DFT results

crystal	system	method	mean 2D Young's modulus [N/m]
cadmium(II) selenide	ultrathin sheet	DFT-LDA	25.01
MoTe2	sheet	PET-MAD-S 1.6 (machine-learned potential)	85.01
nickelous bromide	ultrathin sheet	MACE-MPA-0 (machine-learned potential)	41.07
molybdenum(IV) oxide	ultrathin sheet	PET-MAD-S 1.6 (machine-learned potential)	235.3
tungsten(IV) selenide	ultrathin sheet	DFT (PBE)	115.5
platinum disulphide	ultrathin sheet	LAK	91.42
TlGaSSe	sheet	PET-OMat-S (machine-learned potential)	43.22
molybdenum(IV) selenide	ultrathin sheet	GFN1-xTB (tight binding)	74.27
VTe2	sheet	SevenNet-l3i5 (machine-learned potential)	26.90
aluminium nitride	ultrathin sheet	DFT (PBE)	114.9
germanium(II) selenide	ultrathin sheet	DFT (PBE)	59.49
lead monoselenide	ultrathin sheet	DFT (PBE)	18.02